When tricarbonyl(trimethylenemethane)ruthenium adsorbed on a full inhibitor layer of CF3COOH (bound by CF3COOH → C2O2F3* + ½ H2; 5.6 per nm²), less one molecule per cell, on bare TiN(100) (1.78 nm² cell) is calculated with optB88-vdW//r2SCAN+rVV10 (remark: not checked against measurements; its electronic state is in doubt), the adsorption energy for molecular (undissociated) adsorption, negative if favorable is -0.80 eV.

We ran optB88-vdW//r2SCAN+rVV10 on (tert-butyl)phosphine adsorbed on clean p(2×2)-reconstructed Si0.5Ge0.5(100) surface with asymmetric dimers (1.22 nm² surface unit cell) (remark: not checked against measurements; one random arrangement of the alloy) and found that its adsorption energy for molecular (undissociated) adsorption, negative if favorable is -1.61 eV.